Calculated properties

(101)-oriented SrNbO3 surface (space group Imma) / DFT-r2SCAN / surface energy: 1.31 J/m2
K2Ba2Mg7Ga4F24 (space group Fd-3m) / r2SCAN, at 300 K with vibrations / volume at 300 K with vibrations by r2SCAN: 13.79 Å³ per atom
Cu3O4 (space group P4/mnc) / r2SCAN+U / largest atomic moment: 0.58 μB / magnetisation: 0.00 T / lead of parallel spins over the best other order: -30 meV per magnetic atom
ScHfN2 (space group I4_1/amd) / DFT-r2SCAN / bulk modulus: 249 GPa
(0001)-oriented La2AlI3 surface (space group P-3m1) / DFT-PBEsol / surface energy: 0.02 J/m2
RbSbF4 (space group Ama2) / DFT-r2SCAN / formation energy: -2.74 eV/atom
V2WO6 (space group P4_2/mnm) / an independent-particle absorption spectrum (r2SCAN, shifted to HSE06's gap) (remark: by direct transitions alone, 0.08 eV above the indirect gap) / photon energy at which absorption reaches 1 per μm: 2.20 eV
HgBeSe2 (space group I-42d) / r2SCAN+rVV10 / density: 6.90 g/cm³ / energy above competing phases: 31 meV/atom / cohesive energy: 3.06 eV/atom
(120)-oriented AlSiCN surface (space group Pmn2_1) / DFT-r2SCAN / surface energy: 2.59 J/m2
ordered Mg2.5Zn0.5Sb2 (space group I2_12_12_1) / DFT-HSE06 / theoretical band gap: 1.26 eV
lithium scandium tetrafluoride (space group I4_1/a) / DD-r2SCANH / excess of the least direct gap over the band gap by DD-r2SCANH: 0.07 eV
ZrWO4 (space group R-3m), temperature: 300 / Boltzmann equation in r2SCAN+U (remark: without scattering by spins) / mean lattice thermal conductivity at 300 K by the Boltzmann equation in r2SCAN+U: 16.45 W/(m K) / lattice thermal conductivity in its worst direction at 300 K by the Boltzmann equation in r2SCAN+U: 15.08 W/(m K) / ratio of the best direction's lattice thermal conductivity to the worst's at 300 K by the Boltzmann equation in r2SCAN+U: 1.14